First-principles data

orthorhombic BeSiN2 [Pna21], Au substituting for Be, 1 in 8; HSE06; lattice constant a: 5.057 Å; lattice constant b: 5.858 Å; lattice constant c: 4.718 Å; mean distance from the doped site to its 4 nearest neighbours: 2.131 Å; change in volume per atom: 5.476 %
Al₆N₅P [P31m], Ge-for-P substitution, 1 of 6 replaced; r2SCAN; lattice constant a: 5.606 Å; lattice constant c: 5.178 Å; mean distance from the doped site to its 4 nearest neighbours: 2.367 Å; change in volume per atom: 0.449 %